When the C<sub>O</sub>-Ga<sub>In</sub> complex in bixbyite In<sub>2</sub>O<sub>3</sub> (charge +3, spin 1/2, on the In site with 6 O at a mean 2.19 Å, about C1 symmetry, nucleus: In with 5 O at 2.08 to 2.29 Å, 6.24 Å from the atom with the most spin) is calculated with DD-PBE0 on HSE06 geometries (remark: probably depends on the cell's size), the C<sub>Q</sub>(¹¹⁵In) is 219 MHz and the spin-up minus spin-down electron count in the atom's Voronoi cell is 0.012 electrons.

When CH<sub>2</sub>NH_ads → CHNH_ads + H_ads on aluminum-terminated Ni<sub>2</sub>Al<sub>3</sub>(10-11) is calculated with r2SCAN+rVV10//rev-vdW-DF2 (remark: the same calculation in rev-vdW-DF2 missed its lab check), the activation energy from the adsorbed reactant is 0.80 eV and the transition-state energy relative to the gas-phase reactant is -2.00 eV.